Computed values

| compound | system | method | remark | ¹⁷O NMR quadrupolar coupling parameter C_Q [MHz] | electric field gradient asymmetry parameter |
|---|---|---|---|---|---|
| a-InGaZnO$_{4}$ | O atom (bonded to 2 In and 2 Zn; 2.63 Å from the defect) at an O vacancy holding two H (charge 0; as two H on metals; the missing O was bonded to 1 In and 2 Ga; nearest metals Ga at 2.0 Å, Ga at 2.0 Å, In at 2.4 Å, Zn at 2.9 Å and Zn at 3.0 Å) | r2SCAN | such values missed their lab check; a learned potential made the glass | 1.73 | 0.50 |